Calculated properties

Crystal	Symmetry	System	Method	Remark	Result
PbZn5S6 (lead zinc sulfide)	P3m1	-	GGA-PBEsol	-	volume 21.1 Å³ per atom
Hf3Co6B3Si2Ge	Fmm2	-0.75% biaxial strain in the (001) plane	PET-MAD-S 1.6 (machine-learned potential)	-	volume 11.6 Å³ per atom
TiZrSrBaO6	F-43m	+4.5% strain along [001], no Poisson relaxation	GGA-PBEsol	doubtful	hole mass (harmonic mean over directions) 1.262 m_e
Ga5N2PSb2	R3m	-	GGA-PBEsol	-	density of states within about 0.2 eV of the Fermi level 0.182 states/eV per atom